DFT results

We ran rSCAN on Ta2NbWRu4 (space group P4mm) (at 8 GPa) and found that its DOS near EF (about ±0.2 eV) is 0.886 states/eV per atom.
We ran r2SCAN on Mo1 Te4 Ti1 (space group P3̄m1, #164) and found that its DOS near EF (about ±0.2 eV) is 0.430 states/eV per atom.
We ran PBE on C2 Hg1 Ti2 (space group P4mm, #99) (+0.75% strain applied along the [110] axis) and found that its DOS near EF (about ±0.2 eV) is 0.301 states/eV per atom, its energy difference ΔE with respect to the unstrained lattice is 0.663 meV/atom and its stress along the uniaxial loading direction (positive for tension) is 1.649 GPa.
When SnReTe4 (space group P-6m2) is calculated with vdW-DF-cx, the DOS near EF (about ±0.2 eV) is 0.680 states/eV per atom.
When Au1 Gd1 In1 (space group P6̄2m, #189) (shear strain of +4.5% between the [112̄0] and [0001] directions) is calculated with PBE (remark: doubtful), the DOS near EF (about ±0.2 eV) is 0.511 states/eV per atom and the spin polarisation near the Fermi level is -24.89 %.
We ran PBE on Mn1 O4 V1 (space group Cmmm, #65) and found that its DOS near EF (about ±0.2 eV) is 0.432 states/eV per atom, its spin polarisation near the Fermi level is -7.03 % and its maximum spin magnetic moment on a single atom is 2.651 μ_B.
When SnMg (space group Fm-3m) is calculated with WC, the DOS near EF (about ±0.2 eV) is 0.613 states/eV per atom and the average band velocity magnitude at EF is 9.727 10⁵ m/s.
When Bi1 Cs3 (space group P6₃/mmc, #194) is calculated with PBEsol (remark: doubtful), the DOS near EF (about ±0.2 eV) is 0.216 states/eV per atom.
We ran revPBE on C1 Co2 Te1 (space group Pmn2₁, #31) and found that its DOS near EF (about ±0.2 eV) is 0.646 states/eV per atom.
We ran PBEsol on Ag1 Cr1 Se1 Te1 (space group R3m, #160) (+1.5% equibiaxial strain in (0001)) and found that its DOS near EF (about ±0.2 eV) is 0.454 states/eV per atom, its average band velocity magnitude at EF is 3.529 10⁵ m/s, its spin polarisation near the Fermi level is 98.74 %, its maximum spin magnetic moment on a single atom is 2.913 μ_B, its energy difference ΔE with respect to the unstrained lattice is 2.508 meV/atom and its average in-plane stress (tensile positive) is 1.067 GPa.
When Rh1 Si1 (space group P2₁/c, #14) (-3.6% strain applied along the [001] axis) is calculated with optB86b-vdW (remark: doubtful: the average over energy may be far from the value at the Fermi level itself, and can even change the other way), the DOS near EF (about ±0.2 eV) is 0.085 states/eV per atom.
When Fe2 Ni3 Pt3 (space group P4̄m2, #115) is calculated with SCAN, the DOS near EF (about ±0.2 eV) is 0.557 states/eV per atom, the spin polarisation near the Fermi level is -49.54 % and the maximum spin magnetic moment on a single atom is 3.436 μ_B.
We ran PBE on O4 Ti1 V1 (space group Cmmm, #65) (under uniaxial strain of +4.5% in the [001] direction, other dimensions fixed) and found that its DOS near EF (about ±0.2 eV) is 0.651 states/eV per atom, its spin polarisation near the Fermi level is 99.99 %, its maximum spin magnetic moment on a single atom is 1.000 μ_B, its energy difference ΔE with respect to the unstrained lattice is 26.39 meV/atom and its stress along the uniaxial loading direction (positive for tension) is 16.14 GPa.
We ran PBE on Mn3 Si1 (space group I4/mmm, #139) (using the Mn₃Ga cell parameters) and found that its DOS near EF (about ±0.2 eV) is 0.571 states/eV per atom, its average band velocity magnitude at EF is 2.846 10⁵ m/s, its spin polarisation near the Fermi level is -62.91 % and its maximum spin magnetic moment on a single atom is 2.931 μ_B. Experiment gives unstrained Mn3 Si1 (D0_3, Fm-3m) an ordered moment of 0.19 μB (for Mn, 4.2 K, B/D sites).
When Hf2Zr2Si3Ge (space group Pm) is calculated with PBEsol, the DOS near EF (about ±0.2 eV) is 0.264 states/eV per atom.
When an isolated sheet of Br2 La1 (+4% in-plane biaxial strain) is calculated with PBE, the DOS near EF (about ±0.2 eV) is 1.605 states/eV per atom, the energy difference ΔE with respect to the unstrained lattice is 17.96 meV/atom and the mean in-plane stress (σxx + σyy)/2 (negative in compression) is 1.353 N/m.